Task: estimate the DFT-PBEsol result for Pd<sub>8</sub>Au<sub>2</sub>AlIn [P-1].
Answer: bulk modulus 184 GPa